Crystal	Symmetry	Theory	Remark	Formation energy from the elements [eV atom⁻¹]	expt.
tetragonal HfWGe2Si2	No. 99	revTPSS	-	-0.4	-
tetragonal Y3ZnHgIn intermetallic	No. 139	PET-OMat-S (machine-learned potential)	-	-0.5	-
cubic Rh2CuGe (rhodium copper germanide)	No. 225	PBEsol	-	-0.4	-
monoclinic AuCuGa2Te2Se2	No. 5	PET-MAD-S 1.6+D3(BJ) (machine-learned potential)	-	-0.4	-
tetragonal InSe (indium selenide)	No. 140	N12	-	-0.4	InSe (phase not stated): formation enthalpy = -118 kJ/mol, or -0.6115 eV/atom (powder, 298.15 K, uncertainty 13 kJ/mol, auxiliary data not documented, oxygen combustion calorimetry)
rhombohedral PdAu2In4 intermetallic	No. 166	AM05	doubtful: it includes the strain energy of another functional's geometry	-0.3	-
HfAgSi	P-6m2	SevenNet-0 (machine-learned potential)	-	-0.3	-
Ti2SeO	P-62m	MACE-MPA-0 (machine-learned potential)	-	-1.3	-